Computed values

crystal & space group & method & cell volume per atom [Å³/atom] \\
\hline
BaZrP2 & R-3m & PBEsol & 24 \\